r²SCAN run on FePd (R-3m), spins antiparallel between neighbouring (10-11) planes (remark: doubtful: it includes the strain energy of another functional's geometry) finished: E − EFM (reference started ferromagnetic) = 209.1 meV per Fe atom